Computed values

Crystal; Symmetry; Case; Theory; Remark; Result
zinc blende AlAs; -; boron atom occupying an arsenic lattice site (B_As), 1×10^20 uncharged defects per cm³, each with 2 unpaired electrons; PBEsol (partly with r2SCAN force constants) + T-matrix and Boltzmann transport; "the same calculation in r2SCAN missed its lab check; leaves out scattering by the defect's spin or reorientation; rough, as its electronic state depends on the k-points; sensitive to a small gap between the defect's levels"; "lattice thermal conductivity at 300 K with a boundary scattering length of 20 nm 5.43 W/(m K); lattice thermal conductivity at 300 K with a boundary scattering length of 100 nm 9.89 W/(m K); lattice thermal conductivity at 300 K with a boundary scattering length of 1000 nm 16.6 W/(m K)"
surface reaction cyclo[CH(SiH₃)CHCHCHCH](ads) → Cp(ads) + SiH₃(ads) on Si-terminated HfSi(210) (b < c < a setting); -; -; rev-vdW-DF2; not checked against measurements; ΔEr (each adsorbed species calculated separately) -0.65 eV
dissociation of adsorbed SiH₂I₂ into adsorbed SiH₂I and I on the Si-terminated C54-TiSi₂(111) surface precovered with 4.4 CH₃CH(CH₃)O/nm²; -; surface cell area 1.36 nm²; optB88-vdW//rev-vdW-DF2; "the same calculation in rev-vdW-DF2 missed its lab check on clean surfaces' barriers; the surface itself rearranges; the layer rearranges into a lower form than its reference; an adsorbed state may be short-lived; the layer has a lower arrangement that the search missed; counts from the reactant's rearranged layer; the top may be too high, as its layer is in a higher form than the reactant's; the search may have missed a lower arrangement of the layer; getting through the layer probably has a higher barrier; no saddle, and the path may rise further"; barrier along the proposed path, relative to the adsorbed reactant 1.18 eV
ordered Hf₀.₅Zr₀.₅O₂; Pc, monoclinic; yttrium–vacancy complex (Y_Hf–V_O), polar orthorhombic phase, Hf and Zr in alternate (001) planes, charge 0, spin 1/2, on the O site with 2 Hf and 1 Zr at a mean 2.11 Å, about C1 symmetry, nucleus: Zr with 7 O at 2.04 to 2.28 Å, 3.54 Å from the atom with the most spin; PBEsol on HSE06 geometries; "the isotropic part is numerically unsure by about 3 MHz; the isotropic part lacks core polarization"; a_iso(⁹¹Zr) -13.5 MHz
a-In-Ga-O (cation ratio In:Ga = 1:2); -; "Ga atom (neighbours O at 1.88, 1.89, 1.93 and 2.16 Å; H at 1.61 Å; nearest metal In at 2.99 Å; 1.61 Å from the defect) at an O vacancy holding two H (charge 0; as two H on metals; the missing O was bonded to 3 Ga; nearest metals Ga at 1.9 Å, Ga at 2.3 Å, Ga at 2.7 Å, Ga at 3.0 Å and Ga at 3.3 Å)"; HSE06 on r2SCAN geometries; "such values missed their lab check; a learned potential made the glass; includes a lasting rearrangement of the glass"; "⁷¹Ga quadrupole coupling C_Q (eQV_zz/h) -18.9 MHz; asymmetry ηQ of the quadrupole coupling tensor 0.55"
Cd1 Te1; F4̄3m, cubic; under (110)[001] shear, all other stress components relaxed; GGA-PBEsol; not checked against measurements; shear strain (engineering) at peak stress 24.5 %
In-Ga-Zn oxide (amorphous, 5:1:3 metal atomic ratio); -; "O atom (bonded to 2 In and 2 Zn; 2.98 Å from the defect) at interstitial H (charge -1; as H on metal; nearest metals Zn at 1.7 Å, In at 1.9 Å, Zn at 2.6 Å, In at 3.2 Å and In at 3.3 Å)"; r2SCAN meta-GGA; "such values missed their lab check; a learned potential made the glass; usually not the lowest form at this charge; includes a lasting rearrangement of the glass"; "¹⁷O NMR quadrupolar coupling parameter C_Q -2.33 MHz; asymmetry ηQ of the quadrupole coupling tensor 0.73"
zinc blende ZnS; F4̄3m, cubic; phosphorus atom occupying a sulfur lattice site (P_S), charge +3, C1 symmetry, local vibrational mode: the 3rd highest of 4 found about its light atoms, mostly of atoms other than the defect's P, in a phonon gap; PBEsol at r2SCAN's lattice; "its lab check passed, but had no case like this; the defect has a further local mode, which wasn't calculated; the cell may be too small"; ω_harm (64-site cell, 1 k-point) 261 1/cm